Calculated properties

Crystal  Space group  Case  Method  Remark  Result
SrAg2P2  I4/mmm, no. 139  -  DFT (PBEsol)  doubtful: the cell is unstable against strain in DFT  elastic stiffness constant C11 138.0 GPa; elastic stiffness constant C12 33.79 GPa; elastic stiffness constant C13 67.21 GPa; elastic stiffness constant C33 114.2 GPa; elastic stiffness constant C44 -43.89 GPa
Ti2HfNi  P4/mmm  -  DFT (PBEsol)  -  compression modulus 136 GPa
Ta3CN2  Ima2, no. 46  -  SCAN  -  calculated Eg 0.00 eV
Be2Zn4S2Te3Se  C2, no. 5  -  vdW-DF3-opt1  -  directionally averaged hole effective mass (harmonic mean) 0.275 mₑ
InGaS2  I4/mcm, no. 140  -  PET-OMAD-S (machine-learned potential)  without LO-TO splitting  highest Γ-point phonon frequency 384 cm-1
HgAs2S4  C2/m, no. 12  -  WC  -  calculated minimum direct band gap 1.413 eV
NbRu3  Pmm2, no. 25  -  MS0  doubtful: it includes the strain energy of another functional's geometry  formation energy from the elements -0.08 eV atom⁻¹
Y6InBiO2  Fm-3m, no. 225  +1% [110] uniaxial strain  SCAN  -  mean density of states in a window of roughly ±0.2 eV centred on EF 0.898 states/eV per atom
Cs2LiTlCl6  Fm-3m, no. 225  -  r2SCAN+D3(BJ)-ATM  -  total (electronic + ionic) dielectric constant 12.5
Cd6Ga2N  Fm-3m, no. 225  -  PET-OMAD-S (machine-learned potential)  -  shear modulus (VRH average) 18.88 GPa; VRH-averaged elastic modulus E 51.80 GPa; elastic stiffness constant C11 98.27 GPa; elastic stiffness constant C12 51.93 GPa; elastic stiffness constant C44 16.46 GPa; Poisson's ratio νH in the Hill approximation 0.372
ScTi2Zn6  P6/mmm, no. 191  -  DFT (PBEsol)  -  cell volume per atom 15.2 Å3/atom
SrYCuSe3  Cmcm, no. 63  cell parameters taken from BaYCuSe3  hybrid DFT (HSE06)  -  calculated Eg 1.99 eV